DFT results

DFT-PBE gives the (100) facet of Pb$_{4}$S$_{2}$SeTe (C2/m, No. 12) (d$_{slab}$ = 7.0 Å) an IP of 5.2 eV. DFT-PBE gives ordered Al$_{0.75}$In$_{0.25}$Sb (P-43m, No. 215) a lattice parameter along the a axis of 6.327 Å, a calculated density of 4.477 g cm⁻³, a nearest-neighbor distance averaged over all atoms of 2.725 Å and a mean Sb–neighbor distance (4 nearest neighbors) of 2.741 Å. DFT-PBEsol predicts that Sr2ScVO6 (I4/m) has an elastic stiffness coefficient c$_{11}$ of 277.3 GPa, an elastic stiffness coefficient c$_{12}$ of 95.34 GPa, an elastic stiffness coefficient c$_{13}$ of 111.6 GPa and an elastic stiffness coefficient c$_{33}$ of 312.7 GPa. HSE06@PBE gives the (100) facet of orthorhombic ZnGeN$_{2}$ (d$_{slab}$ = 8.1 Å) a theoretical smallest direct gap of 2.356 eV. As measured, ZnGeN2 (Pna21) has a band gap of 3.4 eV (vapor-liquid-solid grown, photoluminescence). DFT (LDA) gives a neutral nitrogen vacancy (V$_{N}$) (site 5 of 8) in Ge$_{2}$SiN$_{4}$ (Pm, No. 6) (supercell size: 28 atoms) (remark: doubtful) a total spin magnetic moment of the cell of 0.500 μB and a maximum spin magnetic moment on a single atom of 0.176 μB. DFT-PBEsol predicts that neutral interstitial copper (Cu$_{i}$) in Ge$_{2}$Si$_{5}$ (Imm2, No. 44) (Si-rich environment, 28 atoms per supercell) has an energy of formation of 1.1 eV. DFT-PBEsol gives a neutral copper vacancy (V$_{Cu}$) in MgCu$_{4}$Sn (F-43m, No. 216) (pure-element reservoirs, 24-atom supercell) an energy of formation of 1.2 eV. DFT-r2SCAN gives a (100)-oriented film of FeCo$_{2}$Ni$_{2}$ (≈11-Å-thick layer with the outermost Co substituted by Mn, indices in the ordered crystal's lattice basis) a near-Fermi-level density of states (DOS, window half-width ≈ 0.2 eV) of 0.723 states/eV per atom, a degree of spin polarisation around E$_{F}$ of -57.26 % and a maximum spin magnetic moment on a single atom of 3.816 μB.